{"compound": "SbAlCl6", "space_group": "C2/m", "system": "+1% biaxial strain in the (010) plane", "method": "rev-vdW-DF2", "average volume per atom [Å3/atom]": 29.5}
{"compound": "Zn₂Pb₃S₃Se₂", "space_group": "Imm2, No. 44", "method": "PBEsol", "average volume per atom [Å3/atom]": 22.9}
{"compound": "YZr4TiGe4", "space_group": "P4/m", "method": "r²SCAN", "average volume per atom [Å3/atom]": 19.7}
{"compound": "CdH₁₂TeO₉", "space_group": "R3, No. 146", "system": "under 3 GPa pressure", "method": "PET-OMat-S (machine-learned potential)", "average volume per atom [Å3/atom]": 9.1}
{"compound": "Nb₅C₄N", "space_group": "R3̄m, No. 166", "system": "under 2.5 GPa pressure", "method": "PBEsol", "average volume per atom [Å3/atom]": 10.8}
{"compound": "FrK₂AgAu₂Bi₂", "space_group": "C2/m, No. 12", "method": "r²SCAN", "average volume per atom [Å3/atom]": 34.0}
{"compound": "ZrCo₃Ge₂Si₂", "space_group": "Pm, No. 6", "method": "HSE06", "average volume per atom [Å3/atom]": 13.6}
{"compound": "CsTlF₂ (cesium thallium fluoride)", "space_group": "Amm2, No. 38", "method": "PBEsol", "average volume per atom [Å3/atom]": 24.8}
{"compound": "Y-Pt-Au compound YPtAu₄", "space_group": "F4̄3m, No. 216", "method": "PBEsol", "average volume per atom [Å3/atom]": 18.4}
{"compound": "Sr₂Au₃AlSi₄ (strontium gold aluminum silicide)", "space_group": "P4̄m2, No. 115", "method": "SevenNet-l3i5 (machine-learned potential)", "average volume per atom [Å3/atom]": 20.3}
{"compound": "Fe7Si", "space_group": "I4/mmm", "method": "r²SCAN", "remark": "doubtful", "average volume per atom [Å3/atom]": 11.5}
{"compound": "Fe-Co-Pt compound Fe₃CoPt₂", "space_group": "P2/m, No. 10", "system": "(010)-plane biaxial strain: -2.4%", "method": "PBEsol", "average volume per atom [Å3/atom]": 12.3}